{"formula": "ordered Cs₀.₂₅K₀.₇₅Cl", "sg": "Pm3̄m", "xc": "PET-OMAD-S (machine-learned potential)", "bulk modulus [GPa]": 18}
{"formula": "rock-salt strontium monoselenide", "case": "-3.6% biaxial strain in the (001) plane", "xc": "PET-OMat-S (machine-learned potential)", "E_strain [meV/atom]": 29.42, "mean in-plane normal stress in the tension-positive convention [GPa]": -4.659}